Simulation summary

RPBE//rev-vdW-DF2 gives MoF6 adsorbed on Mo(110) precovered with 10.7 H per nm² (1.12 nm² cell) (remark: the same calculation in rev-vdW-DF2 missed its lab check on clean surfaces; a bond is so stretched that an adsorbate may be little more than its pieces; an adsorbed state may be short-lived; a ligand has nearly left the adsorbed molecule; it binds differently on the clean surface) a change in adsorption energy from the clean surface (positive if weaker) of 0.80 eV.
optB88-vdW//rev-vdW-DF2 predicts that RuCp2 adsorbed on Ru(0001) precovered with 3.8 NH per nm² (simulation cell of 1.59 nm² in the surface plane) (remark: the same calculation in rev-vdW-DF2 missed its lab check on clean surfaces; it binds differently on the clean surface) has a change in adsorption energy from the clean surface (positive if weaker) of 0.21 eV.
RPBE//rev-vdW-DF2 gives Al(CH$_{3}$)$_{3}$ on Al/Ni-terminated NiAl(110) with preadsorbed Cp (3.7 nm⁻²) (simulation cell of 1.64 nm² in the surface plane) (remark: the same calculation in rev-vdW-DF2 missed its lab check on clean surfaces; it may split as it lands; the clean surface's cell may differ in width; it binds differently on the clean surface) a change in adsorption energy from the clean surface (positive if weaker) of 0.08 eV.
optB88-vdW//rev-vdW-DF2 predicts that adsorbed Rh(CH$_{2}$CHCH)(CO)$_{2}$ on Rh(111) with preadsorbed O at 9.9 atoms/nm² (simulation cell of 1.01 nm² in the surface plane) (remark: the same calculation in rev-vdW-DF2 missed its lab check on clean surfaces; the layer rearranges into a higher form than its reference, and a lower one may exist; the search may have missed a lower arrangement of the layer; it binds differently on the clean surface) has a change in adsorption energy from the clean surface (positive if weaker) of 2.38 eV.
optB88-vdW//rev-vdW-DF2 gives CH$_{3}$OH/Ir(111) with 1.9 EtCp nm⁻² preadsorbed (simulation cell of 1.61 nm² in the surface plane) (remark: the same calculation in rev-vdW-DF2 missed its lab check on clean surfaces; the clean surface's cell may differ in width; it binds differently on the clean surface) a change in adsorption energy from the clean surface (positive if weaker) of 0.06 eV.
r2SCAN+rVV10//rev-vdW-DF2 predicts that Al(CH$_{3}$)$_{2}$Cl on nitrogen-covered, Al-terminated θ-CuAl$_{2}$(001) (N coverage 10.9 nm⁻²) (simulation cell of 1.46 nm² in the surface plane) (remark: the same calculation in rev-vdW-DF2 missed its lab check on clean surfaces; the surface itself rearranges; may include a further rebuilding of the surface; it binds differently on the clean surface) has a change in adsorption energy from the clean surface (positive if weaker) of -1.03 eV.